Calculated properties

crystal & space group & case & method & remark & isotropic ¹⁷O hyperfine constant A_iso [MHz] & anisotropic ¹⁷O hyperfine coupling constant b (A∥ = a + 2b) [MHz] & ¹⁷O quadrupole coupling constant [MHz] & Voronoi spin population of the atom [electrons] \\
\hline
alpha-quartz SiO2 & P3221 & As on Si's site next to interstitial H, charge -1, spin 1/2, about C1 symmetry, nucleus: O with 1 H at 0.97 Å and 1 Si at 1.60 Å, 3.01 Å from the atom with the most spin & PBEsol on HSE06 geometries & this charge is never the stable one & -5.06 & -2.12 & -6.86 & 0.018 \\
monoclinic hafnium oxide & - & Al replacing Hf (Al_Hf), charge 0, spin 1/2, about C1 symmetry, nucleus: O with 3 Hf at 2.04 to 2.17 Å, 2.74 Å from the atom with the most spin & PBEsol on HSE06 geometries & a lower, rearranged state exists & -6.56 & -10.7 & 1.03 & 0.068 \\